{"compound": "kappa-phase Mo4Hf9B (10-12) surface", "method": "r2SCAN", "surface energy γ [J/m²]": 2.44}
{"compound": "Zr4BN2", "space_group": "Cmmm", "system": "(130) surface", "method": "r2SCAN", "surface energy γ [J/m²]": 2.22}
{"compound": "Mo3Rh", "space_group": "Pm-3n", "system": "(100) surface", "method": "r2SCAN", "surface energy γ [J/m²]": 2.93}
{"compound": "ordered MgTe0.75Se0.25 (102) surface", "space_group": "No. 121", "method": "r²SCAN+rVV10", "surface energy γ [J/m²]": 0.50}
{"compound": "PdNi2 (103) surface", "space_group": "No. 139", "method": "r2SCAN", "surface energy γ [J/m²]": 1.72}
{"compound": "NiLaSb2 (102) surface", "space_group": "No. 129", "system": "non-spin-polarized", "method": "r²SCAN+rVV10", "surface energy γ [J/m²]": 0.94}
{"compound": "Ni7Hf2 (001) surface", "space_group": "No. 12", "system": "non-spin-polarized", "method": "r2SCAN", "surface energy γ [J/m²]": 2.48}
{"compound": "FeMnSi2 (101) surface", "space_group": "No. 4", "method": "r2SCAN", "surface energy γ [J/m²]": 1.93}
{"compound": "Be8WGe7As16 (105) surface", "space_group": "No. 82", "method": "r2SCAN", "surface energy γ [J/m²]": 0.92}
{"compound": "CuMg2GaS4", "space_group": "Pmn21", "system": "(100) surface", "method": "r²SCAN+rVV10", "surface energy γ [J/m²]": 0.69}
{"compound": "Sc3Ti5N8", "space_group": "R-3m", "system": "(01-12) surface", "method": "r²SCAN+rVV10", "surface energy γ [J/m²]": 1.70}
{"compound": "LiPbInO4", "space_group": "Imma", "system": "(110) surface", "method": "r²SCAN+rVV10", "remark": "may be polar", "surface energy γ [J/m²]": 1.19}
{"compound": "Pt4RbSi4 (110) surface", "space_group": "No. 87", "method": "r2SCAN", "surface energy γ [J/m²]": 0.93}
{"compound": "ZnTm3N (001) surface", "space_group": "No. 62", "method": "r2SCAN", "surface energy γ [J/m²]": 1.51}
{"compound": "quadruple perovskite Sn4Cu3SrO12 (310) surface", "method": "r2SCAN", "remark": "may be polar", "surface energy γ [J/m²]": 1.58}
{"compound": "AlCo3Fe2 (10-12) surface", "space_group": "No. 164", "method": "r2SCAN", "surface energy γ [J/m²]": 2.61}
{"compound": "ZrNi3As2", "space_group": "C2/m", "system": "(401) surface, no spin", "method": "r²SCAN+rVV10", "surface energy γ [J/m²]": 1.49}
{"compound": "Al4Ba (101) surface", "space_group": "No. 139", "method": "r2SCAN", "surface energy γ [J/m²]": 0.89}
{"compound": "CsSbI4 (010) surface", "space_group": "No. 15", "method": "r²SCAN+rVV10", "surface energy γ [J/m²]": 0.13}
{"compound": "rubidium lead bromide (RbPbBr3)", "space_group": "No. 63", "system": "(130)-oriented surface", "method": "r²SCAN+rVV10", "surface energy γ [J/m²]": 0.22}
{"compound": "SnEr2Te (101) surface", "space_group": "No. 141", "method": "r²SCAN+rVV10", "surface energy γ [J/m²]": 0.97}
{"compound": "Zr3O (11-22) surface", "space_group": "No. 182", "method": "r2SCAN", "surface energy γ [J/m²]": 1.97}
{"compound": "GaS", "space_group": "R3m", "system": "(11-20) surface", "method": "r²SCAN+rVV10", "surface energy γ [J/m²]": 0.97}
{"compound": "rutile hafnia (110) surface", "method": "r2SCAN", "surface energy γ [J/m²]": 1.26}
{"compound": "andalusite-type Al2GeO5 (011) surface", "method": "r2SCAN", "surface energy γ [J/m²]": 0.85}
{"compound": "rubidium tetrathiophosphate (Rb3PS4)", "space_group": "No. 62", "system": "(101)-oriented surface", "method": "r²SCAN+rVV10", "surface energy γ [J/m²]": 0.34}
{"compound": "ZnCu2GeSeS3 (100) surface", "space_group": "No. 8", "method": "r2SCAN", "remark": "may be polar", "surface energy γ [J/m²]": 0.55}
{"compound": "Ti2AlSi3", "space_group": "Amm2", "system": "(001) surface", "method": "r2SCAN", "surface energy γ [J/m²]": 1.64}
{"compound": "Li2Mg2Cu", "space_group": "R-3m", "system": "(10-14) surface", "method": "LDA", "surface energy γ [J/m²]": 0.91}
{"compound": "Zn6Au4Ac (21-31) surface", "space_group": "No. 187", "method": "r2SCAN", "surface energy γ [J/m²]": 1.04}
{"compound": "HgIr2Tb2 (11-1) surface", "space_group": "No. 15", "method": "r2SCAN", "surface energy γ [J/m²]": 1.31}
{"compound": "rock-salt tantalum carbide (100) surface", "method": "r²SCAN+rVV10", "surface energy γ [J/m²]": 2.03, "experiment": "TaC (phase not stated): mean surface energy = 1.29 J/m² (1373 K)"}